DFT results

With r2SCAN+rVV10, we obtain for CHF3 adsorbed at the bare (0001) face of β-Si3N4 (intact molecule, surface coverage 0.67 nm^-2) (remark: the surface is metastable, as it has a lower form; at best metastable, as a reacted form is lower in r2SCAN+rVV10) a shortest bond from adsorbate F to surface Si of 1.80 Å, a largest change in C-F bond length on adsorption of 0.230 Å and a largest change in C-H bond length on adsorption of -0.005 Å.
Calculations on adsorbed XeF2 on a dried amorphous SiO2 surface having strained, exposed Si atoms and 1.4 free OH groups per nm² (intact molecule, surface coverage 0.69 nm^-2) with r2SCAN+rVV10 (remark: one small patch, and a learned potential made the glass; the surface is metastable, as it has a lower form; at best metastable, as a reacted form is lower in r2SCAN+rVV10) yield a shortest bond from adsorbate F to surface Si of 1.78 Å and a largest change in Xe-F bond length on adsorption of 0.203 Å.
Calculations on F2 adsorbed on Si(100)-(2×1), with one H on each dimer atom (coverage 0.85 per nm², reacted: split into 2 × F (on Si), 1 F-F bond opened) with r2SCAN+rVV10 yield a shortest bond from adsorbate F to surface Si of 1.60 Å.
With rev-vdW-DF2, we obtain for WF6 on Si-terminated tetragonal WSi2(112) a shortest bond from adsorbate F to surface Si of 1.73 Å and a longest W-F bond length within the adsorbate of 2.27 Å.